{"compound": "zinc-blende BP", "space_group": "F-43m", "system": "interstitial C", "method": "r2SCAN with HSE06 band edges", "remark": "a lower state may be missing; unreliable, as a larger cell changes the relaxation energy greatly", "mean phonon energy (hole capture at charge 0) [meV]": 68}
{"compound": "Ge", "system": "Cr on a lattice site", "method": "HSE06", "remark": "an unsure finite-size correction; unreliable, as a larger cell changes the relaxation energy greatly; this method missed its lab check on levels", "mean phonon energy (electron capture at charge 0) [meV]": 20}
{"compound": "tetragonal Ge1 Si3", "space_group": "P4̄m2, No. 115", "system": "substitutional Co impurity at the Si site, an ordered alloy, on the 1c site with 4 Si neighbours at a mean 2.36 Å", "method": "r2SCAN with HSE06 band edges", "remark": "unreliable, as a larger cell changes the relaxation energy greatly; this method missed its lab check on levels", "mean phonon energy (electron capture at charge +1) [meV]": 28}
{"compound": "Si", "system": "Re on a lattice site", "method": "HSE06", "remark": "unreliable, as a larger cell changes the relaxation energy greatly", "mean phonon energy (electron capture at charge 0) [meV]": 43}